{"compound": "LiTi2O4", "space_group": "Imm2", "system": "nitrogen-on-oxygen substitution (site 3 of 4), 1 in 20", "method": "RPBE", "remark": "doubtful: the average over energy may be far from the value at the Fermi level itself, and can even change the other way", "DOS within ~0.4 eV of EF [states/eV per atom]": 0.231}
{"compound": "Zr2CN", "space_group": "R-3m", "system": "tantalum-on-zirconium substitution, 1 in 14", "method": "GGA-PBEsol", "DOS within ~0.4 eV of EF [states/eV per atom]": 0.257}
{"compound": "Hf2SSe2Te", "space_group": "P3m1", "system": "chlorine-on-sulfur substitution, 25% Cl", "method": "PBE+D3(BJ)", "remark": "doubtful", "DOS within ~0.4 eV of EF [states/eV per atom]": 0.269}
{"compound": "TaS2", "system": "niobium-on-tantalum substitution in a sheet, 8.33% Nb", "method": "GGA-PBEsol", "DOS within ~0.4 eV of EF [states/eV per atom]": 0.435}
{"compound": "Hf2ZrSe3Te3", "space_group": "Cm", "system": "arsenic-on-tellurium substitution (next to 3 Hf), 16.7% As", "method": "PBE+D3(BJ)", "remark": "doubtful: the average over energy may be far from the value at the Fermi level itself, and can even change the other way", "DOS within ~0.4 eV of EF [states/eV per atom]": 0.257}
{"compound": "MnFePtNi5", "space_group": "Immm", "system": "Au substituting for Pt, 1 in 4", "method": "r²SCAN", "DOS within ~0.4 eV of EF [states/eV per atom]": 0.536, "spin polarisation of the electronic states near the Fermi level [%]": -42.34, "cell spin magnetic moment [μB]": 42.32, "highest spin moment of any atom [μB]": 3.599}
{"compound": "ZrTi4N5", "space_group": "R-3m", "method": "LDA (VWN)", "DOS within ~0.4 eV of EF [states/eV per atom]": 0.394}
{"compound": "SrCuP", "space_group": "P63/mmc", "system": "neutral phosphorus vacancy, 24-atom cell", "method": "GGA-PBEsol", "DOS within ~0.4 eV of EF [states/eV per atom]": 0.261}
{"compound": "WHf3O8", "space_group": "C222", "method": "r²SCAN", "remark": "doubtful", "DOS within ~0.4 eV of EF [states/eV per atom]": 0.507}
{"compound": "HfFe2", "space_group": "Fd-3m", "system": "tantalum-on-hafnium substitution, 1 in 8", "method": "r²SCAN", "DOS within ~0.4 eV of EF [states/eV per atom]": 0.504, "spin polarisation of the electronic states near the Fermi level [%]": -0.33, "cell spin magnetic moment [μB]": 29.27, "highest spin moment of any atom [μB]": 2.433}
{"compound": "SnSi2", "space_group": "Cm", "method": "GGA-PBE", "remark": "doubtful", "DOS within ~0.4 eV of EF [states/eV per atom]": 0.099}
{"compound": "TiTa2N3", "space_group": "I4/mmm", "system": "neutral titanium on the tantalum site, 30-atom cell", "method": "GGA-PBEsol", "DOS within ~0.4 eV of EF [states/eV per atom]": 0.415}